Simulation summary

amorphous SiO2-doped Nb2O5 (23 mol% SiO2) was studied in r2SCAN+rVV10 (remark: a learned potential made the glass), where its mean number of nearest neighbours around a cation equals 5.27, its mean bond distance equals 1.915 angstrom and its energy of formation equals -2.83 eV/atom.
amorphous SiO2-BaO-Al2O3-ZrO2 (23.9 mol% BaO, 17.4 mol% ZrO2 and 8.7 mol% Al2O3, balance SiO2) was studied in r2SCAN+rVV10 (remark: a learned potential made the glass), where its ρ equals 3.693 g cm⁻³, its Young's modulus E equals 65.3 GPa, its mean number of nearest neighbours around a cation equals 5.14, its mean bond distance equals 2.136 angstrom and its energy of formation equals -3.23 eV/atom.
Within r²SCAN, amorphous Se50Sb34Ge16 (remark: a learned potential made the glass) is found to have a static dielectric constant ε0 of 23.7.
amorphous Se64Ge20In16 was studied in r2SCAN with HSE06's shift (remark: a learned potential made the glass; this method failed a lab check: Tauc gap, between like materials), where its calculated optical gap E_opt from Tauc extrapolation equals 1.51 eV.
Within r2SCAN with HSE06's shift, amorphous Se75Ge15Te10 (remark: a learned potential made the glass; this method failed a lab check: Tauc gap, between like materials) is found to have a calculated optical gap E_opt from Tauc extrapolation of 1.36 eV.
Within r2SCAN+rVV10, amorphous Si0.57Al0.31Ca0.12O1.32N0.27 (remark: a learned potential made the glass) is found to have a ρ of 2.712 g cm⁻³, a Young's modulus E of 102 GPa, a mean number of nearest neighbours around a cation of 4.31, a mean bond distance of 1.822 angstrom and an energy of formation of -2.73 eV/atom.
amorphous Ta2O5-Al2O3-WO3 (19.8 mol% Al2O3 and 11.3 mol% WO3, balance Ta2O5) was studied in r2SCAN with HSE06's shift (remark: a learned potential made the glass), where its calculated optical gap E_opt from Tauc extrapolation equals 4.53 eV and its refractive index at a wavelength of 633 nm equals 2.008.
amorphous HfO2-SiO2 (25 mol% SiO2, balance HfO2) was studied in r2SCAN+rVV10 (remark: a learned potential made the glass), where its ρ equals 7.561 g cm⁻³, its Young's modulus E equals 131 GPa, its mean number of nearest neighbours around a cation equals 5.71, its mean bond distance equals 2.017 angstrom and its energy of formation equals -3.52 eV/atom.
Within r2SCAN with HSE06's shift, amorphous Se82Si13Ge5 (remark: a learned potential made the glass) is found to have a refractive index at a wavelength of 1550 nm of 2.394.
Within r2SCAN with HSE06's shift, amorphous Al0.51Lu0.41Zr0.08O0.8N0.49 (remark: a learned potential made the glass) is found to have a calculated optical gap E_opt from Tauc extrapolation of 4.06 eV and a refractive index at a wavelength of 633 nm of 2.066.
amorphous Zr0.47Al0.32Hf0.21O1.41N0.29 was studied in r2SCAN with HSE06's shift (remark: a learned potential made the glass), where its calculated optical gap E_opt from Tauc extrapolation equals 3.87 eV and its refractive index at a wavelength of 633 nm equals 2.177.
Within r2SCAN with HSE06's shift, amorphous As50Te42Se8 (remark: a learned potential made the glass) is found to have a refractive index at a wavelength of 1550 nm of 4.249.
amorphous Te45Ge28S17Se10 was studied in r2SCAN with HSE06's shift (remark: a learned potential made the glass; this method failed a lab check: Tauc gap, between like materials), where its calculated optical gap E_opt from Tauc extrapolation equals 1.02 eV.
Within r2SCAN+rVV10, amorphous Hf60Si21Ti10Ba9 oxide (remark: a learned potential made the glass) is found to have a ρ of 6.869 g cm⁻³, a Young's modulus E of 108 GPa, a mean number of nearest neighbours around a cation of 5.90, a mean bond distance of 2.115 angstrom and an energy of formation of -3.49 eV/atom.
amorphous Ge44S32Te24 was studied in r2SCAN with HSE06's shift (remark: a learned potential made the glass; this method failed a lab check: Tauc gap, between like materials), where its calculated optical gap E_opt from Tauc extrapolation equals 0.842 eV.
amorphous As34Ge27Se39 was studied in r2SCAN+rVV10 (remark: a learned potential made the glass), where its ρ equals 4.656 g cm⁻³, its Young's modulus E equals 26.2 GPa, its average coordination number Z equals 2.88, its mean bond distance equals 2.444 angstrom and its energy of formation equals -0.0535 eV/atom.
amorphous Se63Sb22Ge15 was studied in r2SCAN with HSE06's shift (remark: a learned potential made the glass; this method failed a lab check: Tauc gap, between like materials), where its calculated optical gap E_opt from Tauc extrapolation equals 1.70 eV.
Within r2SCAN with HSE06's shift, amorphous Al0.42Si0.38Hf0.2O0.99N0.53 (remark: a learned potential made the glass) is found to have a calculated optical gap E_opt from Tauc extrapolation of 4.74 eV and a refractive index at a wavelength of 633 nm of 1.885.
amorphous Ga10Ge10Te58Se22 was studied in r2SCAN with HSE06's shift (remark: a learned potential made the glass), where its refractive index at a wavelength of 1550 nm equals 3.815.
Within r2SCAN with HSE06's shift, amorphous As46Se33Si21 (remark: a learned potential made the glass; this method failed a lab check: Tauc gap, between like materials) is found to have a calculated optical gap E_opt from Tauc extrapolation of 1.61 eV.
Within r²SCAN, amorphous Al59Zr17Ti16Sr8 oxide (remark: a learned potential made the glass) is found to have a static dielectric constant ε0 of 12.8.
Within r2SCAN with HSE06's shift, amorphous Ta2O5-La2O3 (33 mol% La2O3, balance Ta2O5) (remark: a learned potential made the glass) is found to have a calculated optical gap E_opt from Tauc extrapolation of 4.92 eV and a refractive index at a wavelength of 633 nm of 2.043.
amorphous SiO2-CaO-P2O5 (17.4 mol% CaO and 8.7 mol% P2O5, balance SiO2) was studied in r²SCAN (remark: a learned potential made the glass), where its static dielectric constant ε0 equals 4.77.
Within r²SCAN, amorphous Al2O3-CaO-SiO2 (31.6 mol% Al2O3 and 28.9 mol% SiO2, balance CaO) (remark: a learned potential made the glass) is found to have a static dielectric constant ε0 of 8.60.